| Crystal | Symmetry | Case | Method | Remark | Surface energy [J/m²] |
|---|---|---|---|---|---|
| hexagonal Mo2Li3N4(0001) surface | P-6m2, #187 | - | r²SCAN | - | 0.20 |
| rhombohedral SnCd3Hg3TlAs3Se12(10-11) surface | R3, #146 | - | r2SCAN+rVV10 | - | 0.42 |
| tetragonal AuCdAgGeTe4(102) surface | I-4, #82 | - | r²SCAN | - | 0.24 |
| triclinic NbAlMnO5(01-2) surface | P-1, #2 | - | r2SCAN+U | - | 0.91 |
| orthorhombic molybdenum triiodide(011) surface | Pmmn, #59 | - | r2SCAN+rVV10 | - | 0.13 |
| cubic magnesium germanide(110) surface | - | - | r²SCAN | - | 0.84 |
| Na4AgAu | P4/mcc | (210) surface | r²SCAN | - | 0.41 |
| Tl5SrTiVS8 | P21212 | (010) surface | r2SCAN+rVV10 | - | 0.35 |
| monoclinic Zr4HfThGe2O16(001) surface | P2, #3 | - | r²SCAN | - | 1.10 |
| hexagonal CuLiSb(0001) surface | P-6m2, #187 | another termination | r²SCAN | - | 0.48 |
| cubic InTa6Sb(100) surface | Pm-3, #200 | - | GGA-PBEsol | - | 2.24 |
| triclinic MoLiOCl2F3(1-11) surface | P-1, #2 | - | r2SCAN+rVV10 | - | 0.26 |
| tetragonal Sn4Sb(123) surface | I4_1/a, #88 | - | r²SCAN | - | 0.36 |
| monoclinic MgSb4O11(11-1) surface | C2, #5 | - | r²SCAN | may be polar | 1.35 |
| TaMo8Fe | P4/m | (130) surface | r²SCAN | - | 3.33 |
| tetragonal cobalt thiogallate(110) surface | I-4, #82 | - | r²SCAN | may be polar | 0.74 |
| orthorhombic GaCu3S4(101) surface | P222_1, #17 | - | r²SCAN | - | 0.58 |
| BeIn2GeN4 | I-4 | (103) surface | r2SCAN+rVV10 | may be polar | 2.30 |
| rhombohedral V2TiN3(01-12) surface | R-3m, #166 | - | r²SCAN | - | 1.76 |
| cubic Co2ZnSe4(311) surface | Fd-3m, #227 | spin-paired calculation | r2SCAN+rVV10 | - | 1.02 |
| monoclinic Ti12La2Ba9O36(11-1) surface | Cm, #8 | - | r²SCAN | - | 1.04 |
| hexagonal Bi2InRh3(10-11) surface | P6_3/mcm, #193 | - | r2SCAN+rVV10 | - | 1.06 |
| monoclinic IrCoSe3(102) surface | P2_1/c, #14 | spin-paired calculation | r2SCAN+rVV10 | - | 1.24 |
| CaGdTiNbO7 | Imma | (301) surface | r²SCAN | - | 1.25 |